Computed values

compound  symmetry  case  method  remark  surface energy [J/m^2]
AuAg2In  I4/mmm  (100) surface, 4.1 Å film  hybrid DFT (HSE06)  doubtful: it includes the strain energy of another functional's geometry  0.78
orthorhombic NaO₃  Imm2  (010) surface plane, thickness t = 8.1 Å  DFT (PBEsol)  -  0.50